DFT results

formula  case  theory  Sc-N Wiberg bond order (bond to the leaving group)  IAO partial charge of the central Sc [e]  IAO charge on the leaving N [e]
second transition state (TS2) in the mechanism by which HCl cleaves the Sc–N bond of Sc(OH)F(H2O)-NHSc(OH)2(H2O) (a cluster representing ScN) in water  3 further explicit waters, etchant at 1 mol/L, its parts already together, a path on which the metal first binds the new group; at this point: Sc-N breaks and H transfer  ωB97M-V/SMD//B3LYP-D4  0.12  1.32  -1.01